DFT results

| Formula | Space group | System | Functional | Remark | Result |
|---|---|---|---|---|---|
| amorphous In-Zn mixed oxide with a molar In-to-Zn ratio of 1:2 | - | O atom (bonded to 2 In and 2 Zn; 2.88 Å from the defect) at an O vacancy with one H 3.9 Å away (charge -1; as H on metal; the missing O was bonded to 1 In and 3 Zn; the metals nearest to the vacant site are In at 1.7 Å, Zn at 1.8 Å, In at 2.4 Å, In at 2.5 Å and Zn at 3.2 Å) | LAK on r2SCAN geometries | such values missed their lab check; a learned potential made the glass; it may ionize in a larger cell; metals trap two of the electrons, and in HSE06 such forms are almost never as stable as charge +1; includes a lasting rearrangement of the glass; the sign means little, as η is near 1 | ¹⁷O quadrupole coupling C_Q (eQV_zz/h) -1.38 MHz |
| bare rutile TiO2(110) | - | ordered monolayer of the sulfonic acid C10H5F17O3S (R-SO3H → RSO3* + H*, R = 1H,1H,2H,2H-perfluorodecyl, H* on a surface anion), 2.61 molecules per nm², 1 per cell | r2SCAN+rVV10 on rev-vdW-DF2 geometries | this kind of calculation missed its lab check; sensitive to the slab's thickness; such changes were mostly too negative | coating-induced vacuum level shift without band bending -0.13 eV |
| monoclinic hafnium(IV) oxide | No. 14 | S(O)–W(Hf) center, charge 0, spin 1, on the O site with 3 Hf at a mean 2.08 Å, about C1 symmetry, nucleus: Hf with 7 O at 2.04 to 2.25 Å, 3.34 Å from the atom with the most spin | r2SCAN on HSE06 geometries | hardly checked against measurements for such a metal; the isotropic part lacks core polarization | isotropic component of the ¹⁷⁷Hf hyperfine tensor 8.80 MHz; dipolar ¹⁷⁷Hf hyperfine coupling constant T (A∥ = a_iso + 2T) -0.25 MHz |
| aqueous conversion of [TaO(C2H3O2)2(OH)2(H2O)]⁻ (distorted octahedral, singlet, ligand bound by 2 carboxyl O) to [Ta(C2H3O2)2(OH)4]⁻ (octahedral, singlet, ligand bound by 2 carboxyl O) | - | balanced by liquid water; ligand, in any protonation state: acetate | PBE0-D3(BJ)/SMD//B3LYP-D4 with no outer waters | not checked against measurements | standard Gibbs energy change (ΔG°, 25 °C) 1.1 kJ/mol |
| α-quartz SiO2 | P3221 | Ge on Si's site next to interstitial F, in its lowest form at each charge | HSE06 hybrid DFT | not checked against measurements | relaxation volume ΔV_rel of the -1 charge state, Fermi energy at the valence band edge 26.7 Å^3; charge-state -1 relaxation volume, Fermi level pinned to the conduction band edge 9.9 Å^3; ∂E^f/∂ε_biax, (001) plane, tensile ε > 0, q = -1, E_F = VBM -133 meV/%; strain sensitivity of the defect formation energy under [100] uniaxial tensile stress, signed minimum over orientations (q = -1, Fermi level at VBM) -74 meV/%; maximum strain derivative of the defect formation energy over orientations, uniaxial tension along [100], charge state -1, Fermi level at the VBM -46 meV/% |
| hydrogen interstitial (H_i) in amorphous SnO2 | - | charge state +1, H forms a hydroxyl on an O with two Sn neighbours (1.99, 2.06 Å), nearest other O 1.35 Å from H | r2SCAN meta-GGA | a learned potential made the glass; this method's wavenumbers just missed their lab check | ω(O-H), harmonic stretch 1926 cm-1; O–H bond length 1.065 Å; Bader charge of H 0.65 e |
| the aqueous cleavage of the Ge-H bond of Ge(GeH3)3-H (a cluster model of germanium) by NH2O⁻ | - | 3 further explicit waters, etchant at 1 mol/L, an alternative to the lowest path found, associative path | ωB97M-V/SMD//B3LYP-D4 | this method missed its lab check; the vibrations don't confirm a saddle; ωB97M-V's barriers for Ge and SiGe are far above those from measured etch rates | Gibbs free energy barrier at 25 °C (largest rise from the reactants or any preceding minimum) 124.2 kJ/mol |
| Mo(110) (clean) | - | band of the up-and-down vibration of H bonded to three Mo (mixed with the in-plane vibration of H bonded to three Mo; one mode per cell) at the reacting site before the step SiH3* → SiH2* + H* (earlier: SiH4 dissociates at its bond to H), 1.1 nm² supercell | rev-vdW-DF2 | such values missed their lab check in r2SCAN+rVV10 | band position (harmonic approximation) 1209 cm-1 |
| amorphous In-Ga-Zn oxide (In:Ga:Zn = 3:1:1) | - | O atom (bonded to 3 In and 1 Zn; 3.51 Å from the defect) at interstitial H (charge -1; as a hydroxyl; nearest metals Ga at 2.4 Å, In at 2.5 Å, In at 2.6 Å, Ga at 2.9 Å and In at 3.1 Å) | LAK on r2SCAN geometries | such values missed their lab check; a learned potential made the glass; it may ionize in a larger cell; metals trap two of the electrons, and in HSE06 such forms are almost never as stable as charge +1; includes a lasting rearrangement of the glass | ¹⁷O quadrupole coupling C_Q (eQV_zz/h) 2.74 MHz |
| hfac* + NH3* → Hhfac* + NH2* on Rh(100) | - | Hhfac: hexafluoroacetylacetone (enol), hfac: hexafluoroacetylacetonate | optB88-vdW//rev-vdW-DF2 | the same calculation in rev-vdW-DF2 missed its lab check; a lower minimum lies just before the saddle | activation barrier from reactants adsorbed at infinite separation 0.73 eV |
| beta-Ga2O3 | C2/m | Al on Ga's site next to Li on Ga's site, charge +1, spin 3/2, on the Ga site with 4 O at a mean 1.84 Å and the Ga site with 6 O at a mean 2.00 Å, about C1 symmetry, nucleus: O with 1 Al at 1.94 Å, 1 Li at 1.94 Å and 1 Ga at 2.05 Å, with the most spin | r2SCAN on HSE06 geometries | the ground state is unsure | nuclear quadrupole coupling constant of ¹⁷O -13.8 MHz; N↑ − N↓ in the atom's Voronoi cell 0.859 electrons |
| wurtzite GaN | P63mc | Al on Ga's site next to F on N's site, charge +1, spin 1/2, about Cs symmetry | HSE06 hybrid DFT | this charge is never the stable one | net spin magnetization summed over all Al sites 0.01 electrons; net spin magnetization summed over all F sites 0.13 electrons; net spin magnetization summed over all Ga sites 0.52 electrons; net spin magnetization summed over all N sites 0.34 electrons |